HgPb₅Se₅Te (#156) was studied in LAK, where its electronic density of states near the Fermi level (within about 0.4 eV) equals 0.043 states/eV per atom. Within PET-OMat-S (machine-learned potential), CoIrRuTa (#47) (under biaxial strain of -1.5% in the (100) plane) is found to have an atomic volume of 14 Å³ per atom. InZnScC₂ (#115) was studied in DFT (PBEsol), where its formation energy from the elements equals 0.5 eV atom⁻¹. MgY₂Se₄ (#156) (pressurized to 1.5 GPa) was studied in optB88-vdW, where its calculated lowest direct bandgap equals 0.603 eV.